Simulation summary

wurtzite AlN, Zr–vacancy defect pair (Zr$_\text{Al}$–V$_\text{Al}$), charge 0, spin 1, about Cs symmetry, nucleus: Al with 4 N at 1.87 to 1.89 Å, 1.87 Å from the atom with the most spin, mean of 2 alike, the lower in isotropic coupling's size of 2 such / HSE06 (remark: the sign means little, as η is near 1) / ²⁷Al quadrupolar coupling constant: -3.06 MHz / asymmetry of the EFG tensor: 0.91
theta-Al$_2$O$_3$ (C2/m), oxygen divacancy (V$_\text{O}$–V$_\text{O}$), charge +1, spin 1/2, on the O site with 3 Al at a mean 1.83 Å and the O site with 3 Al at a mean 1.79 Å, about C1 symmetry, nucleus: Al with 5 O at 1.84 to 1.98 Å, 3.32 Å from the atom with the most spin / r2SCAN on HSE06 geometries (remark: this charge is never the stable one) / ²⁷Al quadrupolar coupling constant: 8.06 MHz / site spin magnetisation (Voronoi-cell integration): 0.135 electrons